First-principles data

Within DFT (PBEsol), orthorhombic Pca2_1 ZrO2 with La and Gd on 3.12% and 3.12% of the cation sites and compensating V_O on 1.56% of the O sites (0 GPa, one Zr30LaGdO63 quasirandom supercell, spatially uniform +P to −P switching, cross-plane oxygen motion through Pbcm) (remark: not checked against measurements) is found to have an energy barrier for polarization reversal of 125.4 meV per formula unit, a reaction energy of polarization switching, E_final − E_initial, without dopant rearrangement of -3.3 meV per formula unit and a ferroelectric polarization Ps along c, half of the total reversal 2P_s of 65.4 μC cm⁻².

the elementary step HCOOH* + * → CHOH* + O* on Ir(111) was studied in harmonic transition-state theory on r²SCAN+rVV10//rev-vdW-DF2 (remark: the same calculation in rev-vdW-DF2 missed its lab check on barriers), where its base-10 logarithm of the forward reaction rate constant in s⁻¹ at 200 °C equals 2.2, its base-10 logarithm of the forward reaction rate constant in s⁻¹ at 300 °C equals 3.9, its base-10 logarithm of the forward reaction rate constant in s⁻¹ at 400 °C equals 5.1, its log10 of the reverse rate constant in s⁻¹ at 300 °C, per site at unit coverages equals 4.9 and its base-10 logarithm of the reactive sticking coefficient at 300 °C equals -4.6.

Within PBE0-D3(BJ), the gas-phase reaction WF5(SMe) → WF5 + SMe is found to have a d_reactant(W-S), leaving ligand of 2.328 Å, a sum of Wiberg-Mayer bond orders to the leaving ligand of 1.16, a relaxed force constant of the dissociating bond of 247 N/m, an atoms-in-molecules (AIM) charge on the leaving ligand in the reactant of -0.21 e and an electronic dissociation energy with fragments kept at their geometries in the reactant of 337 kJ mol⁻¹.

A Ga atom (bonded to 5 O at 1.85 to 2.06 Å) in In-Ga-Zn oxide (amorphous, 3:1:1 metal atomic ratio) (defect-free, melt-quenched sample 3) was studied in HSE06 on r²SCAN geometries (remark: such values missed their lab check; a learned potential made the glass), where its ⁷¹Ga C_Q equals 16.9 MHz.